Tersoff (force field) predicts that SiGe (space group No. 8) (+1.2% strain applied along the [010] axis) has a volume of 21 Å³/atom.
DFT (PBEsol) gives GaVCGe (space group P3m1) (remark: doubtful) a volume of 16 Å³/atom.
PBE+D3(BJ) predicts that HfTiI8 (space group No. 3) (+1% strain applied along the [010] axis) has a volume of 38 Å³/atom.
r2SCAN meta-GGA predicts that Ba2SnPbO6 (space group No. 123) (P4/mmm ordering, 33% unlike pairs) has a volume of 15 Å³/atom.
DFT-LDA gives Sn3ZnO4 (space group No. 42) a volume of 16 Å³/atom.
PET-OMat-S (machine-learned potential) gives SnSi4Ge5 (space group No. 8) a volume of 23 Å³/atom.
DFT (PBE) predicts that Ni2Ag3Cu2Ga (space group Pmmm) (-1% biaxial strain in the (001) plane) has a volume of 14 Å³/atom.
DFT (PBE) gives ScSb3Se3Te3 (space group No. 8) (at a pressure of 3 GPa) a volume of 28 Å³/atom.
r2SCAN meta-GGA gives Y2TaNbO8 (space group No. 5) (+1.5% strain applied along the [010] axis) a volume of 12 Å³/atom.
SevenNet-l3i5 (machine-learned potential) predicts that CuFeV2O7 (space group C2) (+2.4% biaxial strain in the (010) plane) has a volume of 13 Å³/atom.
DFT (PBEsol) gives Heusler MnPd2Ge (space group No. 225) (+3% (001) biaxial strain) a volume of 14 Å³/atom.
DFT (PBE) gives Sc2InN3 (space group No. 71) a volume of 12 Å³/atom.